amorphous SiO2 with 4.1 OH per 100 Å² of surface, reaction O-[C4H12NSi]* + Hf(NMe2)4 → O-Hf(NMe2)3* + [C4H12NSi]NMe2 (Hf(NMe2)4 = tetrakis(dimethylamido)hafnium) at a full inhibitor layer of bis(dimethylamino)dimethylsilane (bound by SiMe2(NMe2)2 + H* → SiC4H12N* + C2H7N; 2.1 per nm²), lateral cell area: 1.45 nm²
functional: r2SCAN+rVV10
remark: not checked against measurements; one patch of a glass that a learned potential made; the slab has a lower form
apparent activation energy relative to the separated reactants: 1.16 eV
barrier height measured from the adsorbed state: 1.88 eV
reaction energy from the separated reactants to the adsorbed products: -0.10 eV
reaction energy between isolated reactants and isolated products: -0.35 eV